compound  symmetry  case  method  result
W₃Cr₂  P4/mmm, No. 123  -  r²SCAN  ΔEf 0.14 eV atom⁻¹
Cu2Ge  P4/nmm  (100) surface, 9.2 Å film  PBEsol  D(E) averaged from about 0.2 eV below to about 0.2 eV above EF 0.472 states/eV per atom
BaHfAs₂O₈  C2/m, No. 12  Cl on the O site (Cl_O) (site 2 of 3), site fraction 1/24  PBEsol  net spin magnetic moment per cell 1 μ_B; largest atomic spin magnetic moment 0.225 μ_B
Pd₆Au₃In₂Sb  Immm, No. 71  (001)-oriented surface, 6.4 Å thick  r²SCAN  nearest-neighbor distance averaged over all atoms 2.747 Å; geometric slab thickness excluding atomic radii 4.693 Å; minimum interatomic distance 2.685 Å